HfSeTe (P-3m1), sheet, 2 layers | DFT (r2SCAN) | average DOS within approximately ±0.2 eV of the Fermi level 0.147 states/eV per atom
WNbSi<sub>4</sub>(001) surface (I4<sub>1</sub>/amd), slab thickness = 8.0 Å | DFT (r2SCAN) | average DOS within approximately ±0.2 eV of the Fermi level 0.376 states/eV per atom
MoVS4 (Pmma), sheet, 2 layers | DFT (r2SCAN) | average DOS within approximately ±0.2 eV of the Fermi level 0.495 states/eV per atom
Mo<sub>2</sub>SeTe<sub>3</sub> (Pm), freestanding sheet, thickness 1 layer | DFT (PBEsol) | average DOS within approximately ±0.2 eV of the Fermi level 0.317 states/eV per atom
HfTiSi<sub>2</sub> (P2<sub>1</sub>/m) | DFT (r2SCAN) | average DOS within approximately ±0.2 eV of the Fermi level 0.260 states/eV per atom
Ni<sub>2</sub>InSb(100) surface (Pmn2<sub>1</sub>), slab thickness = 3.8 Å | DFT (PBEsol) | average DOS within approximately ±0.2 eV of the Fermi level 0.729 states/eV per atom
WMoSi4 (C2/m), (100) surface, 7.8 Å film | DFT (PBE) | average DOS within approximately ±0.2 eV of the Fermi level 0.517 states/eV per atom
HfZrSe<sub>2</sub>Te<sub>2</sub> (P2/m), freestanding sheet, thickness 1 layer | rev-vdW-DF2 (remark: doubtful) | average DOS within approximately ±0.2 eV of the Fermi level 0.171 states/eV per atom
Pt<sub>2</sub>Ni<sub>3</sub>(001) surface (C2/m), slab thickness = 12.4 Å | DFT (PBEsol) | average DOS within approximately ±0.2 eV of the Fermi level 1.541 states/eV per atom | near-E<sub>F</sub> spin polarization -55.60 % | highest spin magnetic moment among all atomic sites 0.763 μB
GaSe(10-10) surface (P6<sub>3</sub>/mmc), slab thickness = 13.1 Å | DFT (LDA) | average DOS within approximately ±0.2 eV of the Fermi level 0.348 states/eV per atom
Rh<sub>3</sub>Si<sub>2</sub>, (0001) thin film, thickness ~10 Å, Co replacing the outermost Rh atoms | DFT (PBEsol) | average DOS within approximately ±0.2 eV of the Fermi level 0.769 states/eV per atom | near-E<sub>F</sub> spin polarization -44.28 % | highest spin magnetic moment among all atomic sites 0.601 μB
W<sub>2</sub>Ag(001) surface (Fmmm), slab thickness = 6.9 Å | DFT (LDA) | average DOS within approximately ±0.2 eV of the Fermi level 0.907 states/eV per atom